* sodium ferrite (#166): DFT-LDA calculated band gap 0.00 eV